DFT results

Task: estimate the ωB97M-V//ωB97X-D3(BJ) result for gaseous BH(OMe)2 (name: dimethoxyborane).
Answer: weight of O-centered 2p orbitals in the vertical-ionization hole orbital 77 %, weight of H-centered 1s orbitals in the vertical-ionization hole orbital 14 %, weight of C-centered 2p orbitals in the vertical-ionization hole orbital 7 % and root-mean-square orbital radius r_rms of the electron removed by vertical ionization 1.8 Å

Q: What does ωB97M-V//ωB97X-D3(BJ) give for gaseous SeOF2 (name: difluorooxoselenium)?
A: The weight of O-centered 2p orbitals in the vertical-ionization hole orbital is 72 %, the weight of F-centered 2p orbitals in the vertical-ionization hole orbital is 13 %, the weight of Se-centered 4s orbitals in the vertical-ionization hole orbital is 7 %, the weight of Se-centered 4p orbitals in the vertical-ionization hole orbital is 6 % and the root-mean-square orbital radius r_rms of the electron removed by vertical ionization is 1.4 Å.

Task: estimate the ωB97M-V//ωB97X-D3(BJ) result for gaseous nPrOH (name: 1-propanol).
Answer: weight of O-centered 2p orbitals in the vertical-ionization hole orbital 65 %, weight of H-centered 1s orbitals in the vertical-ionization hole orbital 20 %, weight of C-centered 2p orbitals in the vertical-ionization hole orbital 14 % and root-mean-square orbital radius r_rms of the electron removed by vertical ionization 1.4 Å

Task: estimate the ωB97M-V//ωB97X-D3(BJ) result for gaseous GeCl3(OMe) (name: trichloro(methoxy)germane).
Answer: weight of O-centered 2p orbitals in the vertical-ionization hole orbital 71 %, weight of H-centered 1s orbitals in the vertical-ionization hole orbital 13 %, weight of Cl-centered 3p orbitals in the vertical-ionization hole orbital 8 %, weight of C-centered 2p orbitals in the vertical-ionization hole orbital 6 % and root-mean-square orbital radius r_rms of the electron removed by vertical ionization 1.5 Å

Q: What does ωB97M-V//ωB97X-D3(BJ) give for gaseous GeMe2(OMe)2 (name: dimethoxydimethylgermane)?
A: The weight of O-centered 2p orbitals in the vertical-ionization hole orbital is 71 %, the weight of C-centered 2p orbitals in the vertical-ionization hole orbital is 13 %, the weight of H-centered 1s orbitals in the vertical-ionization hole orbital is 13 % and the root-mean-square orbital radius r_rms of the electron removed by vertical ionization is 2.0 Å.

Q: What does ωB97M-V//ωB97X-D3(BJ) give for gaseous GaMe2(dmae) (name: (2-dimethylaminoethoxo)dimethylgallium)?
A: The weight of O-centered 2p orbitals in the vertical-ionization hole orbital is 52 %, the weight of C-centered 2p orbitals in the vertical-ionization hole orbital is 31 %, the weight of H-centered 1s orbitals in the vertical-ionization hole orbital is 9 % and the root-mean-square orbital radius r_rms of the electron removed by vertical ionization is 2.0 Å.

Task: estimate the ωB97M-V//ωB97X-D3(BJ) result for gaseous (CF3CO)2O (name: trifluoroacetic anhydride).
Answer: weight of O-centered 2p orbitals in the vertical-ionization hole orbital 76 %, weight of F-centered 2p orbitals in the vertical-ionization hole orbital 10 %, weight of C-centered 2p orbitals in the vertical-ionization hole orbital 8 %, weight of C-centered 2s orbitals in the vertical-ionization hole orbital 4 % and root-mean-square orbital radius r_rms of the electron removed by vertical ionization 2.0 Å

Task: estimate the ωB97M-V//ωB97X-D3(BJ) result for gaseous SiF(OMe)3 (name: fluorotrimethoxysilane).
Answer: weight of O-centered 2p orbitals in the vertical-ionization hole orbital 72 %, weight of H-centered 1s orbitals in the vertical-ionization hole orbital 15 %, weight of C-centered 2p orbitals in the vertical-ionization hole orbital 9 % and root-mean-square orbital radius r_rms of the electron removed by vertical ionization 2.1 Å

Task: estimate the ωB97M-V//ωB97X-D3(BJ) result for gaseous SbO2(OH) (name: hydroxodioxoantimony).
Answer: weight of O-centered 2p orbitals in the vertical-ionization hole orbital 96 % and root-mean-square orbital radius r_rms of the electron removed by vertical ionization 1.2 Å

Task: estimate the ωB97M-V//ωB97X-D3(BJ) result for gaseous FeO2 (name: iron dioxide) (remark: a ground state's spin is unsure; spin-contaminated).
Answer: weight of O-centered 2p orbitals in the vertical-ionization hole orbital 88 %, weight of Fe-centered 3d orbitals in the vertical-ionization hole orbital 10 % and root-mean-square orbital radius r_rms of the electron removed by vertical ionization 1.1 Å

Task: estimate the ωB97M-V//ωB97X-D3(BJ) result for gaseous InH(OMe)2 (name: hydridodimethoxoindium).
Answer: weight of O-centered 2p orbitals in the vertical-ionization hole orbital 78 %, weight of H-centered 1s orbitals in the vertical-ionization hole orbital 13 %, weight of C-centered 2p orbitals in the vertical-ionization hole orbital 5 % and root-mean-square orbital radius r_rms of the electron removed by vertical ionization 1.8 Å

Task: estimate the ωB97M-V//ωB97X-D3(BJ) result for gaseous SiF3(OiPr) (name: trifluoro(isopropoxy)silane).
Answer: weight of O-centered 2p orbitals in the vertical-ionization hole orbital 50 %, weight of C-centered 2p orbitals in the vertical-ionization hole orbital 32 %, weight of H-centered 1s orbitals in the vertical-ionization hole orbital 10 % and root-mean-square orbital radius r_rms of the electron removed by vertical ionization 1.6 Å

Task: estimate the ωB97M-V//ωB97X-D3(BJ) result for gaseous Mg(OH)(OtBu) (name: (tert-butoxo)(hydroxo)magnesium).
Answer: weight of O-centered 2p orbitals in the vertical-ionization hole orbital 67 %, weight of C-centered 2p orbitals in the vertical-ionization hole orbital 23 %, weight of H-centered 1s orbitals in the vertical-ionization hole orbital 4 % and root-mean-square orbital radius r_rms of the electron removed by vertical ionization 1.5 Å

Task: estimate the ωB97M-V//ωB97X-D3(BJ) result for gaseous SeO(OH)2 (name: dihydroxooxoselenium).
Answer: weight of O-centered 2p orbitals in the vertical-ionization hole orbital 84 %, weight of Se-centered 4p orbitals in the vertical-ionization hole orbital 6 %, weight of Se-centered 4s orbitals in the vertical-ionization hole orbital 5 % and root-mean-square orbital radius r_rms of the electron removed by vertical ionization 1.5 Å

Q: What does ωB97M-V//ωB97X-D3(BJ) give for gaseous ZrF3(OH) (name: trifluoro(hydroxo)zirconium)?
A: The weight of O-centered 2p orbitals in the vertical-ionization hole orbital is 86 %, the weight of F-centered 2p orbitals in the vertical-ionization hole orbital is 9 %, the weight of Zr-centered 4d orbitals in the vertical-ionization hole orbital is 4 % and the root-mean-square orbital radius r_rms of the electron removed by vertical ionization is 1.2 Å.